Simulation summary

crystal  space group  system  functional  remark  result
second transition state for Mo–O bond cleavage in MoO₂(OH)-OMoO₂OH (MoO₃ cluster model) by HF in aqueous solution  -  4 further explicit waters, etchant at 1 mol/L, a path on which the metal first binds the new group; at this point: Mo-O breaks and H transfer  ωB97M-V/SMD//B3LYP-D4  -  Wiberg bond index of the Mo–O bond to the leaving group 0.11; net atomic charge of the molybdenum centre from intrinsic atomic orbitals 1.93 e; leaving O atom charge (IAO) -0.66 e
α-cristobalite SiO2(101) with 4.9 single silanols per nm²  -  band of the antisymmetric Si-O stretch of O bonded to two Si (one mode per cell) at the reacting site after the step O-SiMe3* + Si2Cl6 → O-Si(SiCl3)Cl2* + SiMe3Cl (earlier: SiMe3(NMe2) binds at O-H and loses NMe2 as HNMe2; SiCl3 = trichlorosilyl), 1.6 nm² cell  rev-vdW-DF2  the product may have lower forms  mean bond length ⟨r⟩ of the stretching bonds 1.633 Å
gas-phase oxidative addition IrCp + H2O → IrHCp(OH)  -  -  CCSD(T)//ωB97X-D3(BJ)  the same calculation in ωB97M-V missed its lab check on activation energies; strong spin-orbit coupling is left out; its basis overbinds saddles with such heavy atoms, so the barrier is probably too low  activation enthalpy at 298 K relative to the separated reactants on the singlet surface -75.2 kJ/mol
antiferrodistortive strontium titanium oxide  -  vanadium at the titanium position, charge -1, spin 1, about C1 symmetry, nucleus: Ti with 6 O at 1.85 to 2.04 Å, 3.87 Å from the atom with the most spin  DD-PBE0 on HSE06 geometries  hardly checked against measurements for such a metal; some of the distortion may be the host's own  isotropic hyperfine parameter a for ⁴⁷Ti 1.40 MHz; axial component of the ⁴⁷Ti hyperfine tensor, (A∥ − a_iso)/2 -0.15 MHz
monoclinic gallia  -  fluorine at the oxygen position neighboring zinc at the gallium position (F_O–Zn_Ga), minimum-energy configuration at every charge state  r2SCAN meta-GGA  not checked against measurements  P_min (q = 0), lowest principal value of the elastic dipole tensor Pij (P > 0 for expansion) 2.3 eV; second-largest principal component of the elastic dipole tensor for charge state 0 (positive if the defect expands the lattice) 3.4 eV; P1 in the 0 charge state (elastic dipole principal values ordered P1 ≥ P2 ≥ P3, positive for dilatation of the crystal) 4.1 eV
the gas-phase dissociative electron attachment e⁻ + CuF(hfac) → CuF + hfac⁻  -  hfac: hexafluoroacetylacetonato  ωB97M-V//ωB97X-D3(BJ)  not checked against measurements  thermodynamic threshold energy at 0 K -0.81 eV
Si₃H₈* → SiH₃SiHSiH₃* + H* on Br-precovered, Si-terminated TaSi₂(101̄2) (7.9 Br/nm²)  -  surface cell area 1.53 nm²  harmonic transition-state theory on r²SCAN+rVV10//rev-vdW-DF2  the same calculation in rev-vdW-DF2 missed its lab check on clean surfaces' barriers; the surface itself rearranges; an adsorbed state may be short-lived; it may split as it lands; the layer has a lower arrangement that the search missed; the layer rearranges into a higher form than its reference, and a lower one may exist; may include a further rebuilding of the surface; only an estimate, as no saddle converged  base-10 logarithm of the forward reaction rate constant in s⁻¹ at 200 °C -7.0; base-10 logarithm of the forward reaction rate constant in s⁻¹ at 300 °C -3.8; base-10 logarithm of the forward reaction rate constant in s⁻¹ at 400 °C -1.5
β-Si3N4(0001) with 6.0 NH2 and 6.0 NH per nm²  -  reaction N-Ti(NH2)(NMe2)2* + NH3 → N-Ti(NH2)2(NMe2)* + HNMe2 (co-reactant's ligand exchange; following N-H* + Ti(NMe2)4 → N-Ti(NMe2)3* + HNMe2 and then N-Ti(NMe2)3* + NH3 → N-Ti(NH2)(NMe2)2* + HNMe2; the grafted Ti is bonded to one NH of the surface), 1.50 nm² cell  rev-vdW-DF2//r²SCAN+rVV10  r2SCAN+rVV10 missed its lab check on barriers  activation energy Ea measured from the adsorbed state 0.95 eV; E(TS) − E(separated reactants) 0.64 eV; Ea,rev (from adsorbed products) 0.33 eV; overall barrier height including desorption, max(Ej − Ei) over all states i and later states j 0.95 eV
adsorbate-free Cu(111)  -  Br atom (in BrH2Si; bonded to Si, and to Cu of the surface) of reacted SiH2Br2 (split into BrH2Si (on Cu) and Br (on Cu)), coverage = 1.14/nm2  r²SCAN ΔSCF on r²SCAN+rVV10 geometries  not checked against measurements; other products may be lower  ΔBE(Br 3d5/2) vs. Br bonded to Si in SiH₂Br₂(g) (adsorbate-free surface work function Φ added) -2.50 eV; Br 3d5/2 BE shift, initial-state part (adsorbate-free surface WF added, reference: Br bonded to Si in gas-phase SiH₂Br₂) 0.32 eV; Br 3d5/2 BE shift due to final-state effects, referenced to Br bound to Si in SiH₂Br₂ vapor (WF of the adsorbate-free surface added to the BE) -2.82 eV
isolated Nb adatom on Pt(111)  -  -  r²SCAN+rVV10  the program warned about an electronic state  adatom–Pt bond length (shortest) at the most stable site 2.36 Å; vertical distance above the outermost atom of the clean surface, at the minimum-energy site 1.66 Å; Bader charge in the most favourable adsorption site 1.39 e; absolute Hirshfeld spin moment of the adatom at its most stable site 0.00 μB; energy in the hcp hollow less that in the fcc hollow 0.052 eV
gaseous Ga(NMe3)  -  name: (trimethylamine)gallium  binary-encounter-Bethe (BEB) theory on G0W0 levels//ωB97X-D3(BJ)  this method missed its lab check  maximum of the total ionization cross section σ_ion(E) for electron collisions 16.1 Å²
tetragonal tungsten disilicide  I4/mmm, No. 139  rhenium at the silicon position (Re_Si), chemical potentials bounded by the elemental phases or spontaneous vacancy formation, competing compounds not considered  PBEsol on r²SCAN geometries  not checked against measurements; may not be converged with the cell's size  dissolution energy of Re from bulk Re (W-rich) 3.55 eV; dissolution energy of Re from bulk Re (Si-rich) 4.22 eV
bixbyite indium sesquioxide  -  manganese at the indium position (Mn_In), C2-symmetric In site, charge +2, 2 unpaired electrons, free-carrier scattering excluded  PBEsol (partly with r²SCAN force constants) + T-matrix and Boltzmann transport  the same calculation in r2SCAN missed its lab check on dopants that give free carriers; the defect's scattering is probably a little low; leaves out scattering by the defect's spin or reorientation  defect concentration for a 10% reduction in lattice thermal conductivity at room temperature 6.9e+19 cm^-3
Ir atom inserted into amorphous La₂O₃  -  mean over the most stable site of each cell  r2SCAN meta-GGA  not checked against measurements; a learned potential made the glass; charge or spin leaves the guest in some cells; an electronic state is unsure  (0/-) charge transition level above the VBM 2.56 eV
adsorbate-free Al(111)  -  N atom (bonded to 2 C and Sn; one of 2 alike) of intact adsorbed Sn(NMe2)4, coverage = 0.91/nm2  PBEsol ΔSCF on r²SCAN+rVV10 geometries  not checked against measurements; partly dissociated, with a bond stretched by over 18%; at best metastable, as a reacted form is lower; a charge-transfer final state, so the main line may lie higher  vacuum-referenced N 1s binding-energy shift (using the adsorbate-free surface work function) relative to N bonded to 2 C and Sn in gaseous Sn(NMe2)4 -1.62 eV
bare TiN(100)  -  surface Ti atom (bonded to 5 N, and to C of the adsorbate; 0.1 Å above the adsorbate-free surface's top heavy atom; one of 2 alike) beside the adsorbed product of the step InMe2* → InMe* + Me* (earlier: InMe3 dissociates at its bond to Me), coverage 0.86 per nm²  r²SCAN on r²SCAN+rVV10 geometries  the program warned about the relaxation's electronic state; the product may have lower forms  ground-state Bader charge of Ti 1.94 e; Bader charge of Ti with the core hole (hole charge included) 1.55 e